Simulation summary

MgZnO2 (space group Cm, monoclinic), Ga-for-Zn substitution, biaxially strained by -1.5% in the (10-10) plane ({211} in cubic notation), substituted fraction 1/9
functional: PBE
remark: doubtful: it includes the strain energy of another functional's geometry
substitution energy: 0.01 eV

CdInAlO4 (space group R3m, rhombohedral), Ga-for-Al substitution, on 1 of 4 sublattice sites
functional: MACE-MPA-0+D3(BJ) (machine-learned potential)
substitution energy: 2.60 eV

indium antimonide-I, Pb-for-In substitution, on 1 of 16 sublattice sites
functional: MACE-MPA-0+D3(BJ) (machine-learned potential)
substitution energy: 0.73 eV

In6P3As2Sb (space group P3m1), S substituting for As (site 2 of 2), 1 in 6
functional: PET-OMat-S+D3(BJ) (machine-learned potential)
substitution energy: -0.59 eV

Si2CGe (space group P3m1), P substituting for Si (3-fold site), 1 in 18
functional: r²SCAN
substitution energy: 0.94 eV

shandite Rh3Sn2S2 (space group R-3m, rhombohedral), Bi-for-S substitution, on 1 of 8 sublattice sites
functional: PBE
remark: doubtful: it includes the strain energy of another functional's geometry
substitution energy: 1.80 eV

Ac2ZnPb (space group Fm-3m, cubic), Sr-for-Ac substitution, on 1 of 16 sublattice sites
functional: PET-OMat-S (machine-learned potential)
substitution energy: -0.09 eV

HfNbC2 (space group R-3m, rhombohedral), Zr-for-Nb substitution, on 1 of 7 sublattice sites
functional: AM05
remark: doubtful: it includes the strain energy of another functional's geometry
substitution energy: -0.62 eV